Computed values

Within HSE06, NbVPd2 (space group P4/mmm) (remark: without LO-TO splitting) is found to have a highest-frequency Γ mode without LO–TO splitting of 237 cm⁻¹.
Within HSE12, Au3Zn (space group P4/mmm) is found to have a lowest q = 0 optical phonon frequency ν_opt (minus sign if imaginary) of 57.07 cm⁻¹.